[r2SCAN] ScAlO3 in Cmc21: magnetic moment per atom = 0.00 Bohr magnetons per atom
[r2SCAN] Tb2ScSe3 in P-3m1: K0 = 87 GPa